First-principles data

| formula | case | functional | remark | result |
|---|---|---|---|---|
| CH3 adsorbed on Rh(111) precovered with 6.0 CO per nm² | 1.01 nm² cell | rev-vdW-DF2 | - | adsorbate net charge from Bader charge analysis -0.03 e; Δφ on adsorption -0.15 eV; maximum harmonic vibrational wavenumber of the adsorbate 3058 cm-1 |
| SiCl(CH3)2 on Co(0001) | - | rev-vdW-DF2 | some starts fell apart, so it may be short-lived | adsorbate net charge from Bader charge analysis 0.01 e; change in work function due to adsorption of one adsorbate per 0.85 nm² -0.54 eV; maximum harmonic vibrational wavenumber of the adsorbate 3014 cm-1 |
| (2,4-dimethylpentadienyl)(ethylcyclopentadienyl)ruthenium adsorbed on hydroxylated monoclinic ZrO2(-111), with 4.5 bridging OH per nm² | coverage 0.75 per nm², intact | r2SCAN+rVV10 | - | Q_Bader(adsorbate), net 0.04 e; ΔE_vac on adsorption -0.72 eV |
| cyclo[CCCHCHCH] adsorbed on Al/Sc-terminated Al3Sc(111) precovered with 13.8 Al per nm² | 1.16 nm² cell | rev-vdW-DF2 | the surface itself rearranges; an adsorbed state may be short-lived | adsorbate net charge from Bader charge analysis -2.29 e; Δφ on adsorption -0.36 eV; maximum harmonic vibrational wavenumber of the adsorbate 3126 cm-1 |